[r2SCAN+rVV10] Na2Si2O5 (amorphous), one triplet O2 molecule, at one cell's lowest site, centred 2.37 Å from the nearest atom of the undisturbed glass, closest contact O to Na 2.58 Å (remark: not checked against measurements; a learned potential made the glass; bonds of the glass change; the search can miss sites where the gas takes an electron or reacts): dissolution energy (referenced to the free gas, negative if favorable) = -0.13 eV, E_sol(with ZPE) − E_sol(without ZPE) = 0.03 eV
[RPBE on rescaled r2SCAN geometries] Ni2Al3 (P-3m1), Br at a vacancy trap on the Al sublattice, the lowest of the inequivalent Al sites, Br next to 5 Ni and 3 Al, including the vacancy's formation, Br taken from HBr with release of H2, removed Al referred to the pure element (remark: not checked against measurements): solution energy without ZPE correction = 3.61 eV, impurity solution energy after r2SCAN zero-point correction = 3.61 eV
[PBEsol on rescaled r2SCAN geometries] TiSi2 (Cmcm), C interstitial, most stable site, C taken from CH4 with release of H2 (remark: not checked against measurements): solution energy without ZPE correction = 3.75 eV, impurity solution energy after r2SCAN zero-point correction = 3.22 eV
[RPBE on r2SCAN geometries] W2C (P-31m), Cd on W's site (remark: not checked against measurements): dissolution energy of Cd with elemental bulk Cd and W as reference states = 2.71 eV
[rev-vdW-DF2 on r2SCAN+rVV10 geometries] As2Se3 (amorphous), one NO molecule, at one cell's lowest site, centred 2.7 Å from the nearest atom of the undisturbed glass, closest contact N to Se 2.91 Å (remark: not checked against measurements; a learned potential made the glass; the search can miss sites where the gas takes an electron or reacts): dissolution energy (referenced to the free gas, negative if favorable) = -0.32 eV
[r2SCAN meta-GGA] NbAl3 (I4/mmm), Sn on Nb's site, rich limits set by the pure elements or spontaneous vacancies, ignoring other compounds (remark: not checked against measurements): dissolution energy of Sn from bulk Sn (Nb-rich) = 5.02 eV, dissolution energy of Sn from bulk Sn (Al-rich) = 3.10 eV
[PBEsol on r2SCAN geometries] TaSi2 (P6222), Nb interstitial (remark: not checked against measurements): solution energy of Nb relative to bulk Nb = 5.39 eV
[HSE06 on r2SCAN geometries] one extra Rb atom in porous carbon-doped silicon oxide (SiCOH) with two methyl groups for each three Si, charge +1, Fermi level at mid-gap, mean over cells' lowest sites (remark: not checked against measurements; the glass is a bond-switching model): insertion energy relative to an isolated Rb atom = -2.71 eV
[r2SCAN+rVV10 on r2SCAN geometries] Mg atom added to borophosphosilicate glass (3 B : 2 P : 14 Si), charge 0, mean over cells' lowest sites (remark: not checked against measurements; the glass is a bond-switching model): solution energy referenced to bulk Mg = -1.90 eV, insertion energy relative to an isolated Mg atom = -3.72 eV
[r2SCAN meta-GGA] NbN (P-6m2), Os incorporated on the Nb sublattice, rich limits set by the pure elements or spontaneous vacancies, ignoring other compounds (remark: not checked against measurements): dissolution energy of Os from bulk Os (Nb-rich) = 4.67 eV, dissolution energy of Os from bulk Os (N-rich) = 2.01 eV
[r2SCAN meta-GGA] IrO2 (P42/mnm), In on O's site (remark: not checked against measurements): solution energy of In relative to bulk In and O2 = 5.87 eV
[optB86b-vdW on r2SCAN geometries] Zr (P63/mmc), Ir interstitial (remark: not checked against measurements): solution energy of Ir relative to bulk Ir = 0.22 eV
[optB86b-vdW on r2SCAN geometries] RhSi (Pnma), Re incorporated on the Rh sublattice (remark: not checked against measurements): dissolution energy of Re with elemental bulk Re and Rh as reference states = 1.59 eV
[PBEsol on r2SCAN geometries] Re (P63/mmc), substitutional Y dopant (remark: not checked against measurements; may not be converged with the cell's size): solution energy of Y relative to bulk Y = 2.83 eV
[r2SCAN meta-GGA] NbSi2 (P6222), Ni incorporated on the Si sublattice (remark: not checked against measurements): dissolution energy of Ni with elemental bulk Ni and Si as reference states = 1.00 eV
[r2SCAN meta-GGA] Os (P63/mmc), substitutional Sn dopant (remark: not checked against measurements): solution energy of Sn relative to bulk Sn = 1.89 eV
[HSE06 on r2SCAN geometries] Sn atom inserted into amorphous La2O3, charge +2, Fermi level at mid-gap, mean over cells' lowest sites (remark: not checked against measurements; a learned potential made the glass; the glass settled further in some cells; this method may prefer other sites): insertion energy relative to an isolated Sn atom = -3.89 eV
[PBEsol on r2SCAN geometries] tin interstitial in amorphous hydrogenated silicon, 10 at.% hydrogen, charge +2, Fermi level at mid-gap, mean over cells' lowest sites (remark: not checked against measurements; a learned potential made the glass; the glass settled further in some cells): solution energy referenced to bulk Sn = 0.82 eV, insertion energy relative to an isolated Sn atom = -2.75 eV
[RPBE on r2SCAN geometries] MoN (Pnma), Pt incorporated on the Mo sublattice (remark: not checked against measurements; the perfect host can distort, which makes this less sure): dissolution energy of Pt with elemental bulk Pt and Mo as reference states = 3.70 eV
[r2SCAN meta-GGA] HfC (Fm-3m), interstitial In (remark: not checked against measurements; it pushes an atom of C off its site): solution energy of In relative to bulk In = 10.06 eV
[r2SCAN+rVV10 on r2SCAN geometries] Pt atom inserted into amorphous HfO2, charge -1, Fermi level at mid-gap, mean over cells' lowest sites (remark: not checked against measurements; a learned potential made the glass; the glass settled further in some cells): solution energy referenced to bulk Pt = 3.40 eV, insertion energy relative to an isolated Pt atom = -2.71 eV
[PBEsol on r2SCAN geometries] MoP (P-6m2), Fe incorporated on the Mo sublattice (remark: not checked against measurements): dissolution energy of Fe with elemental bulk Fe and Mo as reference states = 1.17 eV
[RPBE on r2SCAN geometries] V2N (P-31m), Mo incorporated on the vanadium sublattice, rich limits set by the pure elements or spontaneous vacancies, ignoring other compounds (remark: not checked against measurements): dissolution energy of Mo from bulk Mo (V-rich) = 1.06 eV, dissolution energy of Mo from bulk Mo (N-rich) = -0.21 eV
[RPBE on r2SCAN geometries] TaN (P-6m2), Rh on N's site, rich limits set by the pure elements or spontaneous vacancies, ignoring other compounds (remark: not checked against measurements): dissolution energy of Rh from bulk Rh (Ta-rich) = 6.66 eV, dissolution energy of Rh from bulk Rh (N-rich) = 8.55 eV